Compound	Space group	Case	Method	Remark	Result
B₂Ta	P6/mmm	vacancy-mediated Sn diffusion, substituting for Ta, as a complex with a vacant Ta site	PBEsol on r²SCAN geometries	not checked against measurements; activation energies built on it missed their lab check	migration energy in the (001) plane 5.30 eV; upper limit on the migration energy for diffusion in all three dimensions 8.22 eV; energy of the highest solute–vacancy exchange transition state above the lowest-energy solute–vacancy pair 1.08 eV
adsorbate-free Co(0001)	-	C atom (in C6H14N; bonded to 3 H and C; one of 4 alike) of the adsorbed product of the step SiH3(NiPr2) → SiH3* + NiPr2*, adsorbate coverage of 1.19 per nm²	PBEsol ΔSCF on r²SCAN+rVV10 geometries	its lab check passed, but had no case like this; the product may have lower forms	C 1s binding energy (referenced to the Fermi level, calibrated to one measured line) 284.41 eV
F-terminated amorphous HfO₂ (6.7 F nm⁻²)	-	O atom (bonded to H and C, and to Hf of the surface; donating an H bond to O) of intact adsorbed hexafluoroacetylacetone (enol), adsorbate coverage of 0.84 per nm²	PBEsol ΔSCF on r²SCAN+rVV10 geometries	its lab check passed, but had no case like this; one small patch, and a learned potential made the glass; the surface is metastable, as it has a lower form; a bond of the surface opens	binding energy E_b of the oxygen 1s level with respect to the vacuum level of the surface without adsorbates (calibrated to one measured line) 539.56 eV; binding energy offset of the oxygen 1s photoemission peak from the substrate's own peak 3.78 eV
interstitial Ag in amorphous Ta₂O₅	-	lowest-energy site per supercell, averaged over supercells	PBEsol on r²SCAN geometries	not checked against measurements; a learned potential made the glass; charge or spin leaves the guest in some cells; a charge between them is left out, as it didn't stay on the guest	trap level E_t − E_v (+1/-1) 3.04 eV
amorphous InGaZnO_x (In/Ga/Zn molar ratio 2/1/1)	-	O atom (bonded to 3 In and 1 Ga; 3.88 Å from the defect) at interstitial H (charge -1; as a hydroxyl; nearest metals In at 2.4 Å, Ga at 2.5 Å, In at 2.8 Å, In at 2.8 Å and In at 3.2 Å)	r2SCAN	not checked against measurements; a learned potential made the glass; it may ionize in a larger cell; metals trap two of the electrons, and in HSE06 such forms are almost never as stable as charge +1; includes a lasting rearrangement of the glass; without the cell's charged background, about 0.2 eV higher per unit of positive charge; with the core hole its sign may differ	initial-state contribution to the O 1s binding energy shift from the average over O atoms in the defect-free film 0.30 eV; defect-induced initial-state shift in the O 1s binding energy of the same atom 0.10 eV
monolayer WSe₂	-	one impact of a neutral 25 eV Ar atom, incident normally, aimed 0.1 Å from the top W atom, path 1.84 Å from an outermost Se and 1.87 Å from another outermost Se, slab at 0 K, depth is distance below the host's highest atom, negative above it	r²SCAN molecular dynamics	one trajectory, not a mean	ΔPE at 45.4 fs 16.24 eV; ΔPE at 63.8 fs 12.68 eV; ΔPE at 77 fs 13.52 eV; ΔPE at 89.3 fs 13.82 eV; ΔPE at 101.4 fs 13.75 eV; ΔPE at 113.5 fs 13.63 eV
Ge₃N₄	P6₃/m	β-Si₃N₄-type phase, tensile loading in the [21̄1̄0] direction, all other stresses zero	r2SCAN	-	elastic modulus E in the small-strain limit 212 GPa
gaseous Al2(CH2SiMe3)4(OiPr)2 (CH2SiMe3 has SMILES C[Si](C)(C)[CH2-])	-	derived from a hypothetical crystal (space group P1̄, 2 formula units per primitive cell) with the packing of the In analogue	rev-vdW-DF2	-	permanent electric dipole moment (μ) 0.43 D; mean r(Al–O) 1.871 angstrom; mean r(Al–C) 1.975 angstrom
3C-GaP	-	O_P-V_Ga complex, charge -1, spin 1/2, about C1 symmetry, nucleus: Ga with 4 P at 2.36 to 2.41 Å, 5.58 Å from the atom with the most spin	HSE06	the isotropic part lacks core polarization	smallest-magnitude principal value of the ⁶⁹Ga hyperfine tensor 31.4 MHz; ⁶⁹Ga A-tensor eigenvalue of intermediate magnitude 34.0 MHz; principal value of A(⁶⁹Ga) with the greatest magnitude 60.3 MHz
hexagonal La2O3	P-3m1	C on O's site, net spin 1 μB at charge +3 and 2 μB at charge +2, in a metastable form at charge +2	r2SCAN	one charge is never the lowest (negative U); such energies were too low in their lab check	vertical photoionization energy for electron emission from charge state +2 2.00 eV
InF₃(011̄2) surface	-	ligand transfer F* + AlCl(CH3)2 → CH3* + AlFCl(CH3), which hands CH3 to a top In atom (originally bonded to 6 F; already with 1 CH3 in place of as many F), surface area of 1.17 nm² per cell	RPBE//r²SCAN+rVV10	not checked against measurements; other bonds change too	net reaction energy including product desorption, relative to the separated reactants -0.19 eV; energy of the adsorbed products relative to the separated reactants, before desorption -0.05 eV; E_des of the gaseous product -0.14 eV
gaseous SiH3(OPh)	-	name: (phenoxy)silane	G0W0@ωB97X-D3(BJ)//ωB97X-D3(BJ)	-	binding energy of occupied level 13, counted from the highest, with levels of like energy grouped 16.0 eV; binding energy of occupied level 14, counted from the highest, with levels of like energy grouped 17.3 eV; binding energy of occupied level 15, counted from the highest, with levels of like energy grouped 18.5 eV; binding energy of occupied level 16, counted from the highest, with levels of like energy grouped 19.9 eV